Computed values

Within rVV10, trigonal MnSeF (P3m1) is found to have a single-crystal elastic constant C12 of 56.36 GPa, a single-crystal elastic constant C13 of 18.81 GPa, a single-crystal elastic constant C33 of 33.98 GPa, a single-crystal elastic constant C44 of 4.78 GPa, a maximum local spin moment of 3.787 μB and a Poisson's ratio (Voigt–Reuss–Hill average) of 0.377.

Within PBEsol, rhombohedral Hf$_2$CrN (R$\bar{3}$m) is found to have a single-crystal elastic constant C12 of 94.23 GPa, a single-crystal elastic constant C13 of 76.33 GPa, a single-crystal elastic constant C33 of 284.9 GPa, a single-crystal elastic constant C44 of 57.58 GPa, a maximum local spin moment of 1.459 μB and a Poisson's ratio (Voigt–Reuss–Hill average) of 0.283.

rhombohedral CoNi$_2$Al (R$\bar{3}$m) was studied in PBEsol, where its single-crystal elastic constant C12 equals 130.4 GPa, its single-crystal elastic constant C13 equals 106.9 GPa, its single-crystal elastic constant C33 equals 391.8 GPa, its single-crystal elastic constant C44 equals 83.46 GPa, its maximum local spin moment equals 1.701 μB and its Poisson's ratio (Voigt–Reuss–Hill average) equals 0.304.

tetragonal MnPd$_2$Pt (P4/mmm) was studied in PBEsol, where its single-crystal elastic constant C12 equals 160.2 GPa, its single-crystal elastic constant C13 equals 172.2 GPa, its single-crystal elastic constant C33 equals 279.0 GPa, its single-crystal elastic constant C44 equals 111.5 GPa, its maximum local spin moment equals 3.784 μB and its Poisson's ratio (Voigt–Reuss–Hill average) equals 0.323.

Within PBEsol, MgTaCo2 (P4/mmm) is found to have a single-crystal elastic constant C12 of 144.7 GPa, a single-crystal elastic constant C13 of 83.79 GPa, a single-crystal elastic constant C33 of 147.6 GPa, a single-crystal elastic constant C44 of 74.09 GPa, a maximum local spin moment of 0.364 μB and a Poisson's ratio (Voigt–Reuss–Hill average) of 0.282.

Hf2CrRh (P4/mmm) was studied in PBEsol, where its single-crystal elastic constant C12 equals 138.3 GPa, its single-crystal elastic constant C13 equals 119.6 GPa, its single-crystal elastic constant C33 equals 293.6 GPa, its single-crystal elastic constant C44 equals 73.17 GPa, its maximum local spin moment equals 1.007 μB and its Poisson's ratio (Voigt–Reuss–Hill average) equals 0.317.

FePd2Cu (P4/mmm) was studied in PBEsol, where its single-crystal elastic constant C12 equals 112.4 GPa, its single-crystal elastic constant C13 equals 169.1 GPa, its single-crystal elastic constant C33 equals 230.0 GPa, its single-crystal elastic constant C44 equals 109.1 GPa, its maximum local spin moment equals 3.007 μB and its Poisson's ratio (Voigt–Reuss–Hill average) equals 0.338.

tetragonal LaEuPo$_2$ (P4/mmm) was studied in r2SCAN, where its single-crystal elastic constant C12 equals 46.70 GPa, its single-crystal elastic constant C13 equals 8.55 GPa, its single-crystal elastic constant C33 equals 109.5 GPa, its single-crystal elastic constant C44 equals 13.05 GPa, its maximum local spin moment equals 6.967 μB and its Poisson's ratio (Voigt–Reuss–Hill average) equals 0.269.

Within r2SCAN, NbFeCoSi (F-43m) is found to have a single-crystal elastic constant C12 of 186.4 GPa, a single-crystal elastic constant C44 of 111.9 GPa, a maximum local spin moment of 1.250 μB, a Poisson's ratio (Voigt–Reuss–Hill average) of 0.324, a longitudinal sound velocity v$_l$ (polycrystalline) of 6.750 km s⁻¹ and a transverse sound velocity v$_t$ of the polycrystalline aggregate of 3.446 km s⁻¹.

Within PBEsol, tetragonal Pt$_2$CoAl (P4/mmm) is found to have a single-crystal elastic constant C12 of 192.1 GPa, a single-crystal elastic constant C13 of 174.0 GPa, a single-crystal elastic constant C33 of 316.8 GPa, a single-crystal elastic constant C44 of 119.4 GPa, a maximum local spin moment of 1.526 μB and a Poisson's ratio (Voigt–Reuss–Hill average) of 0.305.

rhombohedral LaCo$_2$Al (R$\bar{3}$m) was studied in PBEsol (remark: doubtful: it relaxed to a cell whose proportions differ from the given one's by over 8%), where its single-crystal elastic constant C12 equals 76.61 GPa, its single-crystal elastic constant C13 equals 49.41 GPa, its single-crystal elastic constant C33 equals 127.2 GPa, its single-crystal elastic constant C44 equals 26.52 GPa, its maximum local spin moment equals 0.554 μB and its Poisson's ratio (Voigt–Reuss–Hill average) equals 0.312.

cubic WMnMoAl (F$\bar{4}$3m) was studied in PBEsol, where its single-crystal elastic constant C12 equals 173.8 GPa, its single-crystal elastic constant C44 equals 111.5 GPa, its maximum local spin moment equals 1.576 μB, its Poisson's ratio (Voigt–Reuss–Hill average) equals 0.317, its longitudinal sound velocity v$_l$ (polycrystalline) equals 5.635 km s⁻¹ and its transverse sound velocity v$_t$ of the polycrystalline aggregate equals 2.915 km s⁻¹.

TaFeNiAl (F-43m) was studied in PBEsol, where its single-crystal elastic constant C12 equals 165.5 GPa, its single-crystal elastic constant C44 equals 109.3 GPa, its maximum local spin moment equals 0.765 μB, its Poisson's ratio (Voigt–Reuss–Hill average) equals 0.340, its longitudinal sound velocity v$_l$ (polycrystalline) equals 5.154 km s⁻¹ and its transverse sound velocity v$_t$ of the polycrystalline aggregate equals 2.540 km s⁻¹.

hexagonal VZr$_2$ (P6/mmm) was studied in SOGGA, where its single-crystal elastic constant C12 equals 91.38 GPa, its single-crystal elastic constant C13 equals 45.62 GPa, its single-crystal elastic constant C33 equals 244.7 GPa, its single-crystal elastic constant C44 equals 23.45 GPa, its maximum local spin moment equals 1.271 μB and its Poisson's ratio (Voigt–Reuss–Hill average) equals 0.326.

trigonal RuCo$_2$Ag (P3m1) was studied in PBEsol, where its single-crystal elastic constant C12 equals 178.1 GPa, its single-crystal elastic constant C13 equals 116.6 GPa, its single-crystal elastic constant C33 equals 331.4 GPa, its single-crystal elastic constant C44 equals 56.66 GPa, its maximum local spin moment equals 1.730 μB and its Poisson's ratio (Voigt–Reuss–Hill average) equals 0.327.

Within PBEsol, tetragonal TiTaCd$_2$ (P4/mmm) is found to have a single-crystal elastic constant C12 of 75.06 GPa, a single-crystal elastic constant C13 of 88.14 GPa, a single-crystal elastic constant C33 of 152.3 GPa, a single-crystal elastic constant C44 of 90.16 GPa, a maximum local spin moment of 0.718 μB and a Poisson's ratio (Voigt–Reuss–Hill average) of 0.316.

Within PBEsol, Fe2IrZn (P4/mmm) is found to have a single-crystal elastic constant C12 of 195.1 GPa, a single-crystal elastic constant C13 of 167.4 GPa, a single-crystal elastic constant C33 of 284.8 GPa, a single-crystal elastic constant C44 of 121.2 GPa, a maximum local spin moment of 2.714 μB and a Poisson's ratio (Voigt–Reuss–Hill average) of 0.324.

Within r2SCAN, rock-salt yttrium monoantimonide is found to have a single-crystal elastic constant C12 of 19.72 GPa, a single-crystal elastic constant C44 of 28.60 GPa and a maximum phonon frequency at Γ (simulation cell) of 167.8 cm^-1.

Within PBEsol, Mn2Sn (I4/mmm) is found to have a single-crystal elastic constant C12 of 118.9 GPa, a single-crystal elastic constant C13 of 119.3 GPa, a single-crystal elastic constant C33 of 196.2 GPa, a single-crystal elastic constant C44 of 78.90 GPa, a maximum local spin moment of 2.098 μB and a Poisson's ratio (Voigt–Reuss–Hill average) of 0.347.

Within PBEsol, tetragonal magnesium boronitride (P4/mmm) (external pressure of 10 GPa) (remark: doubtful: two programs disagree under PBEsol) is found to have a single-crystal elastic constant C12 of 58.23 GPa.

trigonal TaMo$_2$SiC$_4$ (P3m1) was studied in PBEsol (remark: doubtful: two programs disagree under PBEsol), where its single-crystal elastic constant C12 equals 226.6 GPa.

MnFe2Rh (I4/mmm) was studied in PBEsol (remark: doubtful), where its single-crystal elastic constant C12 equals 172.8 GPa, its single-crystal elastic constant C13 equals 118.5 GPa, its single-crystal elastic constant C33 equals 281.9 GPa, its single-crystal elastic constant C44 equals 150.9 GPa, its maximum local spin moment equals 2.732 μB and its Poisson's ratio (Voigt–Reuss–Hill average) equals 0.234.

tetragonal TaFeRh$_2$ (P4/mmm) was studied in PBEsol, where its single-crystal elastic constant C12 equals 164.3 GPa, its single-crystal elastic constant C13 equals 192.8 GPa, its single-crystal elastic constant C33 equals 431.4 GPa, its single-crystal elastic constant C44 equals 166.5 GPa, its maximum local spin moment equals 1.839 μB and its Poisson's ratio (Voigt–Reuss–Hill average) equals 0.266.

Within PBEsol, tetragonal LuMnNO (P4/mmm) (remark: not the ground state) is found to have a single-crystal elastic constant C12 of 82.14 GPa, a single-crystal elastic constant C13 of 76.62 GPa, a single-crystal elastic constant C33 of 430.3 GPa, a single-crystal elastic constant C44 of 104.5 GPa, a maximum local spin moment of 3.881 μB and a Poisson's ratio (Voigt–Reuss–Hill average) of 0.221.